DFT results

crystal; symmetry; system; method; ionization energy [eV]
K₅AuP₂; R3̄m, #166; (112̄0)-oriented surface, 13.9 Å film; HSE06 hybrid DFT; 2.54